Calculated properties

According to HSE06 hybrid DFT, a Th vacancy (V_Th) in K2ThSeS2 (C2/m, no. 12) has a (-2/-4) level relative to the valence band maximum of 2.19 eV and a (-2/-4) level's depth below the conduction band minimum of 1.47 eV.

According to HSE06 hybrid DFT, a substitutional Li impurity at the Be site (Li_Be) in chalcopyrite BeSnAs2 has a (0/-1) level relative to the valence band maximum of 0.03 eV and a (0/-1) level's depth below the conduction band minimum of 1.31 eV.

According to r2SCAN+rVV10 with HSE06 band edges, Se on P's site in SrCaP2 (P-62m) (site 4h at 1/3 2/3 0.31) has a (+1/0) level relative to the valence band maximum of 0.10 eV, a (+1/0) level's depth below the conduction band minimum of 1.03 eV, a (0/-1) level relative to the valence band maximum of 0.47 eV and a (0/-1) level's depth below the conduction band minimum of 0.67 eV.

According to DD-RSH-CAM, Au on Sr's site in SrAu2S2 (I41/amd) has a (+1/-1) level relative to the valence band maximum of 0.92 eV and a (+1/-1) level's depth below the conduction band minimum of 2.04 eV.

According to r2SCAN with HSE06 band edges, a H interstitial defect (H_i) in BaZr(BO3)2 (R-3, no. 148) has a (+1/-1) level relative to the valence band maximum of 3.58 eV and a (+1/-1) level's depth below the conduction band minimum of 2.48 eV.

According to HSE06 hybrid DFT, a pair made of a substitutional P impurity at the N site and a substitutional Al impurity at the Ga site (P_N–Al_Ga) in wurtzite GaN has a (+1/0) level relative to the valence band maximum of 0.19 eV and a (+1/0) level's depth below the conduction band minimum of 3.01 eV.

According to HSE06 hybrid DFT, a substitutional As impurity at the Ge site (As_Ge) in GeSb4S7 (P21/m, no. 11) has a (+1/-1) level relative to the valence band maximum of 1.48 eV and a (+1/-1) level's depth below the conduction band minimum of 0.15 eV.

At the HSE06 hybrid DFT level, a substitutional Nb impurity at the Sn site (Nb_Sn) in SnS2 (Fd-3m, no. 227) (remark: further charges may be stable) shows a (+1/0) level relative to the valence band maximum of 1.27 eV, a (+1/0) level's depth below the conduction band minimum of 0.81 eV, a (0/-1) level relative to the valence band maximum of 1.66 eV and a (0/-1) level's depth below the conduction band minimum of 0.42 eV.

According to HSE06 hybrid DFT, Co on Cd's site in CdCN2 (R-3m) has a (+1/0) level relative to the valence band maximum of 0.12 eV, a (+1/0) level's depth below the conduction band minimum of 3.51 eV, a (0/-1) level relative to the valence band maximum of 3.31 eV and a (0/-1) level's depth below the conduction band minimum of 0.32 eV.

At the DD-RSH-CAM level, S vacancy in Cu2MgSiSeS3 (Cm) (site 2a at 0.89 0 0.73) shows a (+2/0) level relative to the valence band maximum of 0.84 eV, a (+2/0) level's depth below the conduction band minimum of 2.53 eV, a (0/-1) level relative to the valence band maximum of 2.72 eV, a (0/-1) level's depth below the conduction band minimum of 0.65 eV, a (-1/-2) level relative to the valence band maximum of 2.86 eV and a (-1/-2) level's depth below the conduction band minimum of 0.51 eV.

According to r2SCAN+rVV10 with HSE06 band edges, a Si vacancy (V_Si) in Cd2GeSiAs4 (I-4, no. 82) (remark: further charges may be stable) has a (0/-2) level relative to the valence band maximum of 0.89 eV and a (0/-2) level's depth below the conduction band minimum of 0.12 eV.

According to r2SCAN with HSE06 band edges, a substitutional O impurity at the N site (O_N) in Ba3NF3 (P21/m, no. 11) has a (+1/0) level relative to the valence band maximum of 2.26 eV and a (+1/0) level's depth below the conduction band minimum of 0.01 eV.